DFT results

HfS6VZr in R3 (fixed HfZrVSe6 cell) was studied in rev-vdW-DF2, where its D(E) averaged from about 0.2 eV below to about 0.2 eV above EF equals 0.595 states/eV per atom, its spin polarization P close to the Fermi level equals 99.49 % and its largest atomic spin magnetic moment equals 1.078 μB. FeHf2In in P4/mmm was studied in PBEsol, where its net magnetization equals 0.00 μB/atom. Hg2MgMn2Te5 in Cm was studied in PBEsol, where its net magnetization equals 1.00 μB/atom. Within r2SCAN, In5Pd in P4/mmm (-1.5% uniaxial deformation along [110]) is found to have a unit-cell edge length a of 4.592 Å, a c-axis length of 7.122 Å, a density ρ of 7.525 g/cm³, a ⟨dNN⟩ of 2.825 Å, a shortest In–X distance (X in the first shell) of 2.782 Å and a longest In bond length in the first coordination shell of 3.279 Å. Within HSE06, Co2Cu3Pt2 in C2/m is found to have an enthalpy of formation of -0.21 eV/atom. Within LDA, Ge4SeTe3 in Pm (-0.8% uniaxial deformation along [100]) is found to have a mean atomic volume of 24.4 A^3/atom. TaCo2B4 in Immm was studied in BLYP, where its enthalpy of formation equals -0.37 eV/atom. C10H6S2 in P-1 (at p = 2 GPa) was studied in r²SCAN+D3(BJ) (remark: without LO-TO splitting), where its highest optical phonon frequency at Γ equals 3271 cm-1. BaBiPS4 in C2/m was studied in PET-OMAD-S (machine-learned potential) (remark: without LO-TO splitting), where its highest optical phonon frequency at Γ equals 556 cm-1. C2H6Br5SeTa in Cmc2_1 (at p = 4 GPa) was studied in r²SCAN+D3(BJ) (remark: without LO-TO splitting), where its highest optical phonon frequency at Γ equals 3207 cm-1. CGe3Si3Sn in P3m1 was studied in PET-OMAD-S (machine-learned potential), where its G_Hill equals 50.60 GPa, its Young's modulus (Voigt–Reuss–Hill average) equals 126.6 GPa, its elastic constant C11 equals 154.3 GPa, its elastic constant C12 equals 53.56 GPa, its elastic constant C13 equals 39.76 GPa and its elastic constant C33 equals 189.8 GPa. Within SG4, In4HgSe3 in P2/c is found to have a D(E) averaged from about 0.4 eV below to about 0.4 eV above EF of 0.318 states/eV per atom. Mg2O8P2Sr in P-3 was studied in r2SCAN, where its me* equals 0.51 m_0. Within PBEsol+DMFT, Co5PtCu in I4mm is found to have a maximum long-time d-shell magnetic moment in the paramagnetic phase of 1.160 μB, a maximum short-time (τ = 0) d-shell moment of 1.708 μB and a quasiparticle mass enhancement of 2.718. Mo3TaTe8 in Imm2 was studied in r2SCAN, where its D(E) averaged from about 0.4 eV below to about 0.4 eV above EF equals 0.345 states/eV per atom. Within HSE06, STa6 in P-1 is found to have a calculated band gap Eg of 0.00 eV.